Calculated properties

PBEsol gives ordered Ga0.25Al0.75N (Cm) (Cm-ordered, unlike-pair fraction 46%) an E_f of -1.3 eV atom⁻¹.
revPBE+D3(BJ) gives Bi4SSeTe4 (C2/m) (remark: doubtful: it includes the strain energy of another functional's geometry) an E_f of -0.3 eV atom⁻¹.
SevenNet-l3i5 (machine-learned potential) predicts that Cs2NbPAs (Immm) (remark: doubtful: it relaxed to a cell whose proportions differ from the given one's by over 8%) has an E_f of -0.2 eV atom⁻¹.
PBE gives HfZr2TiS8 (P-4m2) an E_f of -1.2 eV atom⁻¹.
PET-OMAD-S (machine-learned potential) gives ordered In0.5Ga0.5Bi (P3m1) an E_f of 0.1 eV atom⁻¹.
SevenNet-l3i5 (machine-learned potential) gives LiNbO3 (P4/mbm) an E_f of -2.4 eV atom⁻¹. In the lab, LiNbO3 (R3c) shows a formation enthalpy of -1338 kJ/mol.
rev-vdW-DF2 gives PtSnV2Se8 (P3m1) an E_f of -0.5 eV atom⁻¹.
PW91 predicts that SiC (P3m1) (remark: doubtful: it includes the strain energy of another functional's geometry) has an E_f of 0.5 eV atom⁻¹. Experiment gives SiC (phase not stated) a formation enthalpy of -0.338 eV/atom (298 K, marked uncertain).